First-principles data

1. ordered zincblende Si₀.₅Ge₀.₅, migration of the phosphorus interstitial, q=+1: HSE migration barrier (in all three dimensions) 0.47 eV
2. Li2B6O9F2 (space group Cc), self-trapped hole: r²SCAN trapping energy 1.26 eV, level above valence band 3.22 eV, distortion energy 1.96 eV, hopping barrier 0.83 eV
3. cubic Y₂O₃ (space group #206), V_Y-Hᵢ complex: r²SCAN (remark: the host may rearrange around v_Y–H_i(+2); the host may rearrange around v_Y(+1)) binding energy (positive if they attract) (v_Y(+1) + H_i(+1) → v_Y–H_i(+2)) 0.89 eV
4. CoFeSe₄ (space group #10): r2SCAN+rVV10 layer thickness between outermost nuclei 2.79 Å, layer spacing in the crystal 5.21 Å, shortest contact between layers 3.29 Å